the reaction OH* → H* + O* on Al-terminated RuAl(100) precovered with 20.5 O per nm² (slab cell with a surface area of 1.07 nm²) was studied in r²SCAN+rVV10//rev-vdW-DF2 (remark: not checked against measurements; the surface itself rearranges; the layer rearranges into a higher form than its reference, and a lower one may exist; an adsorbed state may be short-lived; the layer has a lower arrangement that the search missed; may include a further rebuilding of the surface), where its energy change of the surface reaction, each species adsorbed on its own equals 0.64 eV.
Within RPBE//rev-vdW-DF2, the reaction CHOH* → CH* + OH* on Mo(110) (remark: not checked against measurements) is found to have an energy change of the surface reaction, each species adsorbed on its own of -2.09 eV.
Within ωB97M-V//r²SCAN+rVV10, the reaction N-H* + Ti(NMe2)4 → N-Ti(NMe2)3* + HNMe2 (Ti(NMe2)4 = tetrakis(dimethylamido)titanium) at a full inhibitor layer of acetic acid (bound by AcOH + NH2* → C2H3O2* + NH3; 4.3 per nm²), less one molecule per cell, on a-Si₃N₄ slab terminated by NH₂ (4.3 nm⁻²) and NH (4.3 nm⁻²) (in-plane cell area 1.16 nm²) (remark: not checked against measurements; its edge-sharing tetrahedra may be unusually reactive; one patch of a glass that a learned potential made; the slab has a lower form) is found to have a ΔE_rxn (separated reactants → adsorbed products) of -0.59 eV and an overall reaction energy, separated reactants to separated products of -0.89 eV.
Within r²SCAN+rVV10, the reaction Cl* + H* → HCl(g) (recombinative desorption) at two neighbouring top atoms (Ga-Cl and Ga-H) on (0001) surface of GaN, hydrogen-terminated away from the reaction site (3/4 ML H, 1.05 nm² supercell) (remark: not checked against measurements) is found to have a ΔE_rxn (separated products) of 3.58 eV.